Simulation summary

When VCu6In in P4/mmm (with the lattice vectors of VPd6In) is calculated with MACE-MPA-0 (machine-learned potential), the compression modulus is 45 GPa.
We ran MACE-MPA-0+D3(BJ) (machine-learned potential) on Na2H4InO4Cl in P4/nmm and found that its compression modulus is 29 GPa.
When SrMoF6 in R-3 is calculated with CHGNet 0.3.0 (machine-learned potential), the compression modulus is 16 GPa.
When BiAgSe2 in P-421m is calculated with PET-OMat-S+D3(BJ) (machine-learned potential), the compression modulus is 43 GPa.
We ran EAM (force field) on NiAg4Al5 in P3m1 (remark: doubtful: it relaxed to a cell whose proportions differ from the given one's by over 8%) and found that its compression modulus is 96 GPa.
When Co4PtPd2Ni3 in P4mm is calculated with MACE-MPA-0 (machine-learned potential), the compression modulus is 200 GPa.
When PtRh3Al4 in Im-3m (with the lattice vectors of PtNi3Al4) is calculated with MACE-MPA-0 (machine-learned potential), the compression modulus is 290 GPa.
We ran HSE06+D3 on SnTiBr6 in C2/m (with the lattice vectors of SnZrBr6) and found that its compression modulus is 10 GPa.
We ran PBEsol on Ti2Fe2Co2AlGa in P-4m2 and found that its compression modulus is 211 GPa.
When Co5AuAgIn5 in Cm is calculated with SevenNet-l3i5 (machine-learned potential), the compression modulus is 97 GPa.
When MgZr3N4 in I4/mmm is calculated with MACE-MPA-0 (machine-learned potential), the compression modulus is 209 GPa.
When Ti2Co2Ag in P4/mbm is calculated with PET-OMat-S (machine-learned potential), the compression modulus is 145 GPa.
When Co3Ni3GeSi5 in Pmm2 is calculated with PET-OMat-S (machine-learned potential), the compression modulus is 172 GPa.
We ran PET-MAD-S 1.6 (machine-learned potential) on Rb2CdPb in Cmcm and found that its compression modulus is 11 GPa.
When Mg2Al2Se3Te2 in P-3m1 is calculated with PET-OMAD-S+D3(BJ) (machine-learned potential), the compression modulus is 41 GPa.
When TaRhCo2 in P4/mmm is calculated with PET-OMat-S (machine-learned potential), the compression modulus is 239 GPa.